First-principles data

[r2SCAN+rVV10] Zn5CdSSe5 (space group P3m1), Ga_Zn defect (site 1 of 5), substitution level 1/15 (remark: doubtful: the moment doesn't fit the electron count, so bands are partly filled on this k-mesh): net magnetic moment of the simulation cell (spin only) = 0.875 μB, largest on-site spin moment = 0.220 μB
[PBEsol] Fe5Sn (space group P-3m1), neutral Sn-on-Fe antisite (next to 8 Fe and 3 Sn), 36-atom cell (remark: doubtful): net magnetic moment of the simulation cell (spin only) = 64.49 μB
[r2SCAN] Rb2OsF2Br4 (space group C2/m), S substituting for F, 1 in 8: net magnetic moment of the simulation cell (spin only) = 7 μB, largest on-site spin moment = 1.143 μB
[r2SCAN+rVV10] Ga3AlN3P (space group Pm), neutral N interstitial, 32-atom cell: net magnetic moment of the simulation cell (spin only) = 0.926 μB, largest on-site spin moment = 0.148 μB